Q: What does r2SCAN+rVV10//rev-vdW-DF2 give for the reaction Co(iPr-amd)* + H* → Co* + HiPr-amd* on Al/Co-terminated CoAl(110) (HiPr-amd: N,N'-diisopropylacetamidine, iPr-amd: N,N'-diisopropylacetamidinate) (remark: this method puts whole depositions too far uphill; the energy of spin polarization is rev-vdW-DF2's; the program warned about an electronic state; the slab's lower magnetic state isn't used)?
A: The reaction energy (each species adsorbed separately) is 0.82 eV.

Task: estimate the optB88-vdW//r2SCAN+rVV10 result for the reaction [C2H3O2]* + Ru(dmbd)(CO)3 → [C2H3O2]Ru(dmbd)(CO)2* + CO (Ru(dmbd)(CO)3 = tricarbonyl(2,3-dimethylbutadiene)ruthenium) at a full inhibitor layer of acetic acid (bound by AcOH + OH* → C2H3O2* + H2O; 3.4 per nm²) on non-crystalline SiO2 with 4.1 surface OH groups per square nanometer (1.45 nm² cell) (remark: not checked against measurements; one patch of a glass that a learned potential made; the slab has a lower form).
Answer: reaction energy (from the separated reactants to the adsorbed products) 0.28 eV and reaction energy (from the separated reactants to the separated products) 0.54 eV

Task: estimate the rev-vdW-DF2 on r2SCAN+rVV10 geometries result for the reaction B-N + NH3 → B-NH2 + H-N of one molecule with one B-N bond in amorphous sp²-bonded BN (at one 1.51 Å bond picked for a low transition state and for a low product, with the attacked B bonded to 3 N, and the leaving N to 3 B at angles of 105° and 135° to the bond) (remark: the same calculation in r2SCAN+rVV10 missed its lab check on reaction energies; the glass is a bond-switching model).
Answer: reaction energy (from the free gas and the empty glass, negative if favourable) -2.63 eV

Task: estimate the RPBE//rev-vdW-DF2 result for SiH2Cl2* dissociation to SiH2Cl* + Cl* at the (111) surface of copper (remark: not checked against measurements).
Answer: reaction energy (each species adsorbed separately) -0.27 eV

Task: estimate the RPBE//rev-vdW-DF2 result for the decomposition of the SiO adsorbate to O and Si adatoms on ruthenium (0001) (remark: not checked against measurements).
Answer: reaction energy (each species adsorbed separately) -0.24 eV

Q: What does r2SCAN+rVV10//rev-vdW-DF2 give for hydrogen transfer from CH2CH* to the Sc/Si-terminated ScSi(010) surface (c < a < b axis convention) to give CH2C* and H* (remark: not checked against measurements)?
A: The reaction energy (each species adsorbed separately) is 0.11 eV.

Q: What does optB88-vdW//rev-vdW-DF2 give for the reaction CH3CH* + O* → CH3C* + OH* on the W(110) surface (remark: not checked against measurements)?
A: The reaction energy (each species adsorbed separately) is 0.31 eV.

Q: What does r2SCAN+rVV10 give for the reaction O-H* + WCl5 → O-WCl4* + HCl on non-crystalline HfO2 with 6.7 surface OH groups per square nanometer (1.19 nm² cell) (remark: not checked against measurements; one patch of a glass that a learned potential made)?
A: The reaction energy (from the separated reactants to the separated products, with the surface annealed) is -2.33 eV.

Task: estimate the optB88-vdW//rev-vdW-DF2 result for Mo(C2H5)F3* dissociation to Mo(C2H5)F2* + F* at the (110) surface of molybdenum (remark: this method puts whole depositions too far uphill).
Answer: reaction energy (each species adsorbed separately) -0.04 eV

Q: What does optB88-vdW//rev-vdW-DF2 give for the surface reaction Ta(CO)4_ads → Ta(CO)3_ads + CO_ads on Al3Ta(110), Al termination (remark: this method puts whole depositions too far uphill)?
A: The reaction energy (each species adsorbed separately) is 0.18 eV.

Q: What does optB88-vdW//rev-vdW-DF2 give for SiH2F2* dissociation to SiHF2* + H* at the (211) surface of iridium (remark: not checked against measurements)?
A: The reaction energy (each species adsorbed separately) is -1.75 eV.

Q: What does rev-vdW-DF2//r2SCAN+rVV10 give for the reaction PH2* → PH* + H* (decomposition of an adsorbed fragment; the group's H moves to a surface Si atom that is two bonds from its site, and its P atom bonds to a surface Si atom that is two bonds from its site) at the two atoms of one dimer (Si-PH2 and Si-H) on otherwise clean Si(001)-2×1 (2.36 nm² cell) (remark: not checked against measurements; a bare dimer is flat rather than buckled in some state)?
A: The reaction energy (to the product, at the best site found) is -0.54 eV.

Task: estimate the optB88-vdW//rev-vdW-DF2 result for the reaction MoH(Cp)* → Mo(Cp)* + H* on Si-terminated tetragonal MoSi2(112) (remark: this method puts whole depositions too far uphill).
Answer: reaction energy (each species adsorbed separately) -0.88 eV

Q: What does optB88-vdW//rev-vdW-DF2 give for the reaction CNH2* → CNH* + H* on Si-terminated HfSi(210) (axes b < c < a) (remark: not checked against measurements)?
A: The reaction energy (each species adsorbed separately) is 0.17 eV.

Task: estimate the RPBE//r2SCAN+rVV10 result for the etch step *AlBr + *Br → AlBr2(g) (the Al is an adatom, and takes Br from the terrace) on RuAl(110) with 1.0 Br per nm² on its terrace (1.00 nm² cell) (remark: not checked against measurements; its electronic state is in doubt; r2SCAN+rVV10's magnetism here may be an artefact).
Answer: reaction energy (to the adsorbed products, before desorption) 0.32 eV

Task: estimate the r2SCAN+rVV10 result for the reaction O-H* + Hf(NO3)4 → O-Hf(NO3)3* + HNO3 on amorphous WO3 with 4.1 OH/nm² (model of the native oxide on W) (1.46 nm² cell) (remark: not checked against measurements; one patch of a glass that a learned potential made; the path is probably at a poor site).
Answer: reaction energy (from the separated reactants to the adsorbed products) -1.25 eV, reaction energy (from the separated reactants to the separated products) -0.96 eV and desorption energy of the gaseous product 0.28 eV